DFT (r2SCAN) predicts that the V_O–Al_Ti complex in rutile (TiO2) (charge state +1) (remark: such values missed their lab check, which had only other elements) has a mean initial-state Ti 2p binding energy shift of 2 atoms at 3.0 Å from the defect centre, relative to the pristine crystal of 0.14 eV and a mean initial-state Ti 2p binding energy shift of 2 atoms at 3.1 Å from the defect centre, relative to the pristine crystal of -0.38 eV.